Simulation summary

At the PET-MAD-S 1.6 (machine-learned potential) level, RbAlSbH (R3m) shows a formation energy from the elements of -0.45 eV/atom. At the GGA-PBEsol level, Ba2MgSeO6 (Fm-3m) (remark: doubtful: two programs disagree under PBEsol) shows a formation energy from the elements of -2.19 eV/atom. According to r²SCAN, GaAl3P2Sb2 (P-4m2) has a formation energy from the elements of -0.43 eV/atom. According to HSE06, TiW2Al2 (P4/mbm) has a formation energy from the elements of -0.09 eV/atom.